compound  symmetry  case  theory  remark  result
Zr2TiCu  P4/mmm  -  PET-MAD-S 1.6 (machine-learned potential)  -  formation energy per atom -0.05 eV atom⁻¹
Sr1 Zn5  No. 191  point defect K_Sr, 1 in 6  r²SCAN  -  electronic DOS in a window of about ±0.4 eV centered on the Fermi energy 0.366 states/eV per atom
Al1 In1 N2  No. 25  point defect Sc_In (site 1 of 2), 1 in 12  HSE06  doubtful: it includes the strain energy of another functional's geometry  energy of substitution -3.91 eV
As4 Co4 Fe2 Mn1 Ta1  No. 6  -  PBEsol  -  electronic DOS in a window of about ±0.4 eV centered on the Fermi energy 0.784 states/eV per atom; spin polarization P close to the Fermi level -23.23 %; highest spin magnetic moment among all atomic sites 2.930 Bohr magnetons; excess enthalpy over a mechanical mixture of Pmc21 MnFeCo2As2 and Pmc21 TaFeCo2As2 4.846 meV/atom
CaYPd4Al2  P-6m2  La substituting for Y, 1 in 4  r²SCAN  -  energy of substitution 0.38 eV
Al1 Bi2 Se4  No. 55  -  MACE-MPA-0 (machine-learned potential)  -  K0 27 GPa
Ba2 Fe3 O9 Sr1  No. 164  -  HSE06  -  electronic DOS in a window of about ±0.4 eV centered on the Fermi energy 0.092 states/eV per atom; spin polarization P close to the Fermi level 95.95 %; highest spin magnetic moment among all atomic sites 3.719 Bohr magnetons; excess enthalpy over a mechanical mixture of Pm-3m BaFeO3 and Pm-3m SrFeO3 5.444 meV/atom
Hf1 Mo2 Ti1 V3  No. 12  -  r²SCAN  -  mean interatomic distance between titanium and its 14 nearest neighbouring atoms 2.889 Å; mean interatomic distance between hafnium and its 14 nearest neighbouring atoms 2.923 Å
Bi2 Sb4 Te9  No. 156  neutral point defect V_Sb (site 4 of 4), 45-atom cell, from the pure elements  HSE06+D3(BJ)  doubtful: it includes the strain energy of another functional's geometry  ΔEf 2.47 eV
Bi1 Cs2 Na2 Sb1 Tl2  No. 6  -  HSE06  -  orientationally averaged effective hole mass (harmonic average) 0.398 mₑ; excess enthalpy over a mechanical mixture of R3m CsNaTlBi and R3m CsNaTlSb 0.552 meV/atom
Ga6 In1 N7  No. 146  neutral point defect N_i, 28-atom cell  r²SCAN  -  max. displacement of host atoms 0.619 Å
Co6Al5CdSi3  P31m  far pair  r²SCAN  -  cell length a 6.714 Å; lattice constant c 10.05 Å; minimum distance between the two cadmium atoms 5.024 Å
Al1 Ni1 Ru2 Ti2  No. 156  neutral point defect Al_Ti (next to 3 Al, 3 Ni, 5 Ru and 3 Ti), 36-atom cell, from the pure elements  PBEsol  -  ΔEf -0.37 eV
(11-20) C4 Hf2 Nb1 Ti1 surface  No. 160  4.8 Å film  HSEsol  -  work function 3.90 eV
TiPt3Si6  P3m1  (11-20) surface, 5.7 Å film  r²SCAN  -  work function 4.64 eV
Ca1 Ga2 Pd1 Pt1  No. 119  neutral point defect V_Ca, 25-atom cell  SCAN  -  electronic DOS in a window of about ±0.4 eV centered on the Fermi energy 0.435 states/eV per atom
Al1 Co1 Rh1 Zn1  No. 216  -  SevenNet-l3i5 (machine-learned potential)  -  minimum optical phonon frequency ω_min at the Γ point (imaginary modes negative) 165.7 cm-1
S2 Se1 Y2  No. 71  point defect As_S, 1 in 14  AM05  doubtful: it includes the strain energy of another functional's geometry  energy of substitution 3.20 eV
C4 W1 Zr3  No. 166  -  r²SCAN  -  electronic DOS in a window of about ±0.4 eV centered on the Fermi energy 0.225 states/eV per atom
Sb6S4Se2Te3  Cm  -  PET-MAD-S 1.6+D3(BJ) (machine-learned potential)  -  K0 30 GPa
(010) Mg1 O4 Sn1 Zn2 surface  No. 8  6.7 Å film  HSE12  -  VBM depth below vacuum 5.33 eV
Al3 Pd1 Si2 Y3  -  (10-10)-cut slab, about 12 Å thick (on the ordered crystal's own axes), with Lu for the outermost Y  r²SCAN  -  work function 3.18 eV
V2Mn3CoSi2  R3m  (11-20) surface, 5.9 Å film  r²SCAN  doubtful  net magnetization 0.57 μB/atom
La3YBiSb3  Amm2  -  PBEsol  -  formation energy per atom -1.18 eV atom⁻¹
I5 K2 Li3  No. 12  neutral point defect V_Li (6-fold site), 30-atom cell  RS-DDH  doubtful  net spin magnetic moment per cell 1 Bohr magnetons
(110) Pt5 Zn4 Zr1 surface  No. 123  6.1 Å film  HSE06  -  theoretical electronic band gap 0.00 eV
NaCl-type magnesium selenide  -  point defect Re_Mg, 1 in 16  r²SCAN  -  energy of substitution 5.83 eV
Ge1 N2 Sr1  No. 122  neutral point defect V_Sr, 32-atom cell  r²SCAN  -  average outward breathing displacement of the defect's nearest neighbours 0.043 Å; max. displacement of host atoms 0.397 Å
Ba2 Ir2 O1 S3  No. 6  -  mBEEF  -  electronic DOS in a window of about ±0.4 eV centered on the Fermi energy 0.423 states/eV per atom
Au3 Bi1 Ga4 Sr2  No. 115  neutral point defect V_Ga (site 1 of 3), 30-atom cell  PBEsol  doubtful: it relaxed to a cell whose proportions differ from the given one's by over 8%  electronic DOS in a window of about ±0.4 eV centered on the Fermi energy 0.435 states/eV per atom
(11-20) Al2 Cu3 Hf2 Ni1 surface  No. 156  8.3 Å film  r2SCAN+rVV10  doubtful: it includes the strain energy of another functional's geometry  surface formation energy 2.36 J/m2
Ba3Se2Po  P-3m1  neutral Ba vacancy (next to 6 Se), 24-atom cell  PBEsol  -  theoretical largest eigenvalue gap in the neighborhood of the Fermi level 1.617 eV; theoretical HOMO-LUMO energy gap ΔEHL 0.000 eV